Computed values

TiSi (Pnma), substitutional Ga impurity at the Ti site / RPBE on r2SCAN geometries (remark: not checked against measurements) / solution energy (against bulk Ga and bulk Ti): 3.50 eV
non-crystalline Si2N2O with functional groups at areal densities of 1.7 nm⁻² (NH2), 3.4 nm⁻² (OH) and 3.4 nm⁻² (NH), etch step (*O)SiF3 + HCl(g) → *OH + SiClF3(g) (HCl breaking the last Si-O back bond; once the site has reacted with 2 HF; the site also has a dative bond to *NH2), at the Si (initially F 1.64/1.64/1.67 Å, N 1.75 Å, O 1.77 Å) where the 1.77 Å bond breaks, 1.18 nm² cell area / HSE06-D3(BJ)//r2SCAN+rVV10 (remark: not checked against measurements; its edge-sharing tetrahedra may be unusually reactive; one patch of a glass that a learned potential made; one site of one small amorphous model; the reference surface relaxed to a lower form; the surface is metastable, as it has a lower form) / reaction energy (from the separated reactants to the separated products): 0.26 eV
bare CoSi2(111), ending in a Si-Co-Si trilayer, surface Si atom (bonded to 3 Co and 3 Si, and to N of the adsorbate; level with the adsorbate-free surface's top heavy atom) beside intact adsorbed HNEtMe, coverage 0.91 per nm² / r2SCAN ΔSCF on r2SCAN+rVV10 geometries (remark: its lab check passed, but had no case like this) / core-level Si 2p3/2 binding energy (from the Fermi level, calibrated to one measured line): 99.44 eV / core-level Si 2p3/2 binding-energy shift (relative to the substrate's own line): 0.05 eV / initial-state part of the Si 2p3/2 shift (relative to the substrate's own line): 0.09 eV / final-state (screening) part of the Si 2p3/2 shift (relative to the substrate's own line): -0.04 eV
2H-WS2 (P63/mmc), C on S's site, 2H polytype, at the measured lattice, charge -2, C3v symmetry, local vibrational mode: the 3rd highest of 3, mostly of atoms other than the defect's C, in a phonon gap / DFT-HSE06 (remark: its lab check passed, but had no case like this) / harmonic wavenumber: 201 cm-1
InMe3 adsorbed on bare GaSb(110), coverage 0.63 per nm², reacted: split into InC2H6 (on Sb) and CH3 (on Ga), 1 In-C bond opened / rev-vdW-DF2//r2SCAN+rVV10 (remark: the same calculation in r2SCAN+rVV10 missed its lab check) / reactive adsorption energy from the gas (negative if exothermic): -1.38 eV
monoclinic HfO2 (P21/c), Ta on Hf's site next to interstitial H, net spin 1 μB at charge -1 and 2 μB at charge -2, in a metastable form at charge -1 / DFT-HSE06 (remark: the pair isn't bound at some charges; such energies were too low in their lab check) / vertical photoionization energy (electron release from charge -2): 1.28 eV
zinc-blende GaAs (F-43m), O on As's site next to Si on Ga's site, charge +1, spin 1/2, about C1 symmetry, nucleus: As with 4 Ga at 2.44 to 2.46 Å, 2.46 Å from the atom with the most spin / r2SCAN on HSE06 geometries (remark: this charge is never the stable one) / quadrupole coupling eQVzz/h of ⁷⁵As: -17.6 MHz / net spin on the atom (in its Voronoi cell): 0.054 electrons
aluminum (100) surface, bare before adsorption, with 9.4 × 10¹⁴ S atoms/cm² adsorbed, 1.27 nm^2 surface supercell / rev-vdW-DF2//r2SCAN+rVV10 (remark: a rebuilt layer, which a real surface needn't reach; r2SCAN+rVV10 missed its lab check on level shifts) / work function: 4.89 eV / change in work function from the unmodified surface: 0.45 eV
vapor-phase ligand metathesis of MoH(O)2Br with AlH3 giving MoH2(O)2 and AlH2Br / PW6B95-D3(BJ)//ωB97X-D3(BJ) (remark: not checked against measurements) / transition-state enthalpy at 298 K (relative to the separated reactants, singlet path, step 1 of 2): -99.0 kJ/mol
melt-quenched amorphous InGaZnO4 (quench rate 3 K/ps), In atom (with a share of the trapped electrons; neighbours O at 2.22, 2.22, 2.25, 2.50 and 2.58 Å; nearest metal In at 2.86 Å; 1.9 Å from the defect) at an O vacancy (charge 0; the missing O was bonded to 2 In and 2 Zn; nearest metals In at 1.9 Å, In at 1.9 Å, Zn at 2.2 Å, Zn at 2.3 Å and Ga at 3.4 Å) / DFT-r2SCAN (remark: a learned potential made the glass) / gain of s electrons in the atom's sphere (relative to the same atom without the defect): 0.14
hydroxylated hexagonal La2O3(0001), with 10.0 OH per nm², surface O atom (bonded to H and 3 La; donating an H bond to O; 0.1 Å below the adsorbate-free surface's top heavy atom) beside the adsorbed product of the step O-H* + O-Hf(C5H5)(NMe2)2* → (O)2Hf(C5H5)(NMe2)* + HNMe2 (earlier: HfCp(NMe2)3 binds at O-H and loses NMe2 as HNMe2), coverage 0.83 per nm² / r2SCAN on r2SCAN+rVV10 geometries (remark: one of several forms of this termination; the surface is metastable, as it has a lower form; the product may have lower forms) / Bader charge of O (ground state): -1.35 e
reaction Cu(hfac)(cod)(g) + 1/2 H2(g) → Cu(s) + Hhfac(g) + cod(g), Hhfac: hexafluoroacetylacetone (enol), cod: 1,5-cyclooctadiene, hfac: hexafluoroacetylacetonate / ωB97M-V with measured sublimation enthalpies (remark: this method missed its lab check) / reaction enthalpy at 298 K: 0.04 eV
ZnO, substitutional Tc impurity at the Zn site, charge +2, spin 1/2, about Cs symmetry, nucleus: Zn with 4 O at 1.91 to 2.19 Å, 3.02 Å from the atom with the most spin / DFT-HSE06 (remark: the ground state is unsure; the isotropic part lacks core polarization) / isotropic ⁶⁷Zn hyperfine coupling a: 17.0 MHz / axial ⁶⁷Zn hyperfine coupling b (A∥ = a + 2b): 0.45 MHz
anatase TiO2(001) hydroxylated to 4.7 terminal OH groups/nm², surface Ti atom (bonded to 6 O; 1.5 Å below the adsorbate-free surface's top heavy atom) beside intact adsorbed Hf(NMe2)4, θ = 0.78 nm⁻² / PBEsol ΔSCF on r2SCAN+rVV10 geometries (remark: its lab check passed, but had no case like this; the real surface's full reconstruction is left out; at best metastable, as a reacted form is lower; less sure, as electrons probably drifted into a level that the hole pulls down; less sure for a transition metal in a compound) / core-level Ti 2p3/2 binding-energy shift (relative to the substrate's own line): -0.06 eV
hafnon (HfSiO4), pair made of antisite Si on the Hf sublattice and interstitial H, charge +2, spin 1/2, about C1 symmetry, nucleus: Si with 4 O at 1.58 to 1.67 Å, 1.67 Å from the atom with the most spin / DFT-HSE06 (remark: the isotropic part lacks core polarization) / principal ²⁹Si hyperfine value (smallest in size): 25.6 MHz / principal ²⁹Si hyperfine value (middle in size): 27.3 MHz / principal ²⁹Si hyperfine value (largest in size): 28.4 MHz
non-crystalline In-Zn oxide of metal composition In:Zn = 1:5, O atom (bonded to 1 In and 3 Zn; 3.99 Å from the defect) at interstitial H (charge -1; as H on metal; nearest metals Zn at 1.7 Å, Zn at 1.7 Å, Zn at 2.9 Å, Zn at 3.1 Å and Zn at 3.2 Å) / DFT-r2SCAN (remark: not checked against measurements; a learned potential made the glass; usually not the lowest form at this charge; without the cell's charged background, about 0.2 eV higher per unit of positive charge; with the core hole its sign may differ) / initial-state O 1s binding-energy shift (relative to its element's mean in the defect-free film): -0.58 eV / initial-state O 1s binding-energy shift (relative to the same atom without the defect): 0.06 eV
the gas-phase oxidative addition PtCl2(CO)2 + HBr → PtHBrCl2(CO)2 / ωB97M-V//ωB97X-D3(BJ) (remark: this method missed its lab check on activation energies) / activation enthalpy at 298 K (from separated reactants, singlet path): 164.3 kJ/mol
ZrCp2Cl2 adsorbed on Si-terminated ZrSi2(021) (axes c < a < b) / optB88-vdW//rev-vdW-DF2 (remark: the same calculation in rev-vdW-DF2 missed its lab check) / adsorption energy (negative if bound): -1.20 eV / formation energy (against Zr(s), CH4(g), HCl(g) and H2(g)): 5.09 eV
fluorinated (110)-oriented rutile SnO2 with a surface fluorine concentration of 9.3 atoms nm⁻², ligand transfer F* + Sn(acac)2 → acac* + SnF(acac), which hands acac to a top Sn atom (originally bonded to 5 O and 1 F), 1.29 nm^2 surface supercell / HSE06-D3(BJ)//r2SCAN+rVV10 (remark: r2SCAN+rVV10 missed its lab check on barriers; a higher saddle may lie on the way; a lower path may exist; a structure isn't fully relaxed; its electronic state is in doubt; sensitive to the slab's thickness; the saddle may be that of another motion) / overall barrier (largest rise from any state to a later one, desorption included): 3.34 eV
hydroxylated (101) face of α-cristobalite SiO2 with 4.9 OH nm⁻² present as single silanols, band of the O-H stretch of hydrogen-bonded OH bonded to Al and Si (one mode per cell) at the reacting site after the step Al-O-H* + HfCl4 → Al-O-HfCl3* + HCl (earlier: AlMe3 monomer binds at O-H and loses Me as CH4, then H2O replaces the grafted group's Me with OH, releasing CH4 (twice)), supercell cross-section 1.6 nm² / DFT-PBEsol (remark: not checked against measurements; the product may have lower forms; rough, from few k-points) / infrared intensity (per cell, summed over both in-plane directions): 1500 km/mol
bare Ag(111), ordered monolayer of the alcohol C4H10O (R-OH → RO* + ½ H2, R = butyl), 5.56 molecules per nm², 2 per cell / rev-vdW-DF2 (remark: this kind of calculation missed its lab check; such tilts were far too large) / mean tilt of the tails from the surface normal: 35.5 degrees
monoclinic Ga2O3, substitutional Co impurity at the Ga site, 6-fold O-coordinated Ga site, mean distance 2.00 Å, total magnetic moment 1 μB for q = +1 and 0 μB for q = 0 / DFT-HSE06 (remark: the spin is unsure; the host also self-traps holes; such barriers missed their lab check, and real ones can be far lower) / classical capture barrier from the configuration-coordinate curves (hole capture at charge 0): 0.03 eV / Marcus capture barrier (hole capture at charge 0): 0.02 eV
wurtzite AlN (P63mc), S on N's site next to a vacancy of Al, charge -1, spin 1/2, about C1 symmetry, nucleus: Al with 4 N at 1.87 to 1.89 Å, 1.89 Å from the atom with the most spin / DFT-HSE06 (remark: the isotropic part lacks core polarization) / isotropic ²⁷Al hyperfine coupling a: -25.8 MHz / axial ²⁷Al hyperfine coupling b (A∥ = a + 2b): 1.25 MHz
breaking of the Si-O bond of Si(OH)3-OH by acid hydrolysis with H3O⁺ as the aqueous etchant, 6 additional explicit waters, etchant concentration 1 mol/L, associative mechanism, alternative to the lowest-energy path located / r2SCAN-D4/SMD//B3LYP-D4 (remark: this method missed its lab check; probably too high, as the hydronium must stay beside the bond) / Gibbs energy barrier at 25 °C (largest rise from the reactants or any minimum reached first): 57.1 kJ/mol
InP (F-43m), Si_P at the In core of the 30° Shockley partial dislocation, Burgers vector 1/6⟨112⟩, line along ⟨110⟩, glide plane (111), core structure: glide set, with its core atoms paired along the line, one defect per 16.7 Å of line / DFT-r2SCAN (remark: not checked against measurements) / transition level above the bulk valence band (0/-1, in the bulk): 0.08 eV
zinc-blende Si0.5Ge0.5 (F-43m), interstitial Co, an ordered alloy, charge 0, spin 3/2, about Td symmetry, nucleus: Ge with 4 Si at 2.40 Å, 4.81 Å from the atom with the most spin, mean of 4 alike / DFT-HSE06 (remark: the isotropic part lacks core polarization) / isotropic ⁷³Ge hyperfine coupling a: -3.05 MHz / axial ⁷³Ge hyperfine coupling b (A∥ = a + 2b): -0.06 MHz
aqueous-phase F⁻ attack that cleaves the Si–N bond of the SiN_x model cluster SiF3-NHSiH3, 4 additional explicit waters, etchant concentration 1 mol/L, associative mechanism, alternative to the lowest-energy path located / DLPNO-CCSD(T)/CBS//B3LYP-D4 plus ωB97M-V/SMD solvation (remark: this method missed its lab check; ωB97M-V's Si-N barriers are far below those from measured etch rates) / Gibbs energy barrier at 25 °C (largest rise from the reactants or any minimum reached first): 56.1 kJ/mol
GaN, pair made of a substitutional F impurity at the N site and a substitutional Sc impurity at the Ga site, charge state 0 / DFT-r2SCAN (remark: such values missed their lab check, which had only other elements) / initial-state Ga 2p binding-energy shift from the perfect crystal (one atom 2.3 Å from the defect's centre): 0.49 eV / initial-state Ga 2p binding-energy shift from the perfect crystal (one atom 2.4 Å from the defect's centre): -0.27 eV / initial-state Ga 2p binding-energy shift from the perfect crystal (one atom 2.5 Å from the defect's centre): 0.59 eV / initial-state Ga 2p binding-energy shift from the perfect crystal (one atom 3.1 Å from the defect's centre): 0.03 eV / initial-state Ga 2p binding-energy shift from the perfect crystal (one atom 3.2 Å from the defect's centre): 0.02 eV / initial-state Ga 2p binding-energy shift from the perfect crystal (one atom 3.6 Å from the defect's centre): 0.06 eV
loss of one H atom from adsorbed (CH3)2NNH2 to the Rh(111) surface, leaving CH3N(CH2)NH2* and H*, at a PF3 precoverage of 3.0 per nm², cell cross-section 1.01 nm^2 / r2SCAN+rVV10//rev-vdW-DF2 (remark: the same calculation in rev-vdW-DF2 missed its lab check on clean surfaces' barriers; the barrier may be too high, as the path starts above the reactants' lowest state; the layer rearranges into a higher form than its reference, and a lower one may exist; any barrier to entering the layer is left out; the slab's lower magnetic state isn't used) / energy of the transition state relative to the gas-phase reactant: -1.13 eV
non-crystalline In–Ga–Zn oxide with [In]:[Ga]:[Zn] = 1:4:1, Ga atom (bonded to 5 O; 3.28 Å from the defect) at interstitial H (charge -1; as H on metal; nearest metals Ga at 1.7 Å, Zn at 1.9 Å, Ga at 2.5 Å, Ga at 2.6 Å and Ga at 3.2 Å) / DFT-r2SCAN (remark: such values missed their lab check; a learned potential made the glass; usually not the lowest form at this charge) / quadrupole coupling C_Q of ⁷¹Ga: -15.9 MHz / field-gradient asymmetry η: 0.13
borosilicate glass with four B to 15 Si (modelled as Si30B8O72), one HF molecule, at one cell's bottleneck, in a ring of 8 Si, 2 B and 10 O atoms, centred 2.1 Å from the nearest atom of the undisturbed glass, closest contact H to O 1.46 Å / transition-state theory on r2SCAN+rVV10 (remark: not checked against measurements; the glass is a bond-switching model; uncertain by an order of magnitude or more; a real film may be far more permeable) / log10 of the permeability in mol/(m s Pa) (that cell's, dilute gas, 200 °C): -17.3 / log10 of the permeability in mol/(m s Pa) (that cell's, dilute gas, 400 °C): -16.6 / log10 of the permeability in mol/(m s Pa) (that cell's, dilute gas, 900 °C): -15.9
otherwise clean Si(001)-2×1, reaction CH2* → CH* + H* (decomposition of an adsorbed fragment; the group's H moves to a surface Si atom that is two bonds from its site) bridging the two atoms of one dimer (Si and Si), 2.36 nm² cell / HSE06-D3(BJ)//r2SCAN+rVV10 (remark: not checked against measurements) / reaction energy: 0.78 eV / reaction energy (to the product, at the best site found): 0.70 eV